r2SCAN meta-GGA run on N occupying the oxygen site in a-InGaZnO4 cooled from the melt at 270 K/ps, original local environment of the O site: 1 Ga at 1.84 Å, 2 Zn at 1.98 and 2.15 Å, 1 In at 2.20 Å (remark: a learned potential made the glass; not checked against measurements, and a related check on crystals missed; a single hole may be bound too weakly; one site in one model) finished: (0/+) donor level below the conduction band = 1.22 eV, (-/0) acceptor level below the conduction band = 0.64 eV, (0/+) donor level above the valence band = 0.19 eV, (-/0) acceptor level above the valence band = 0.77 eV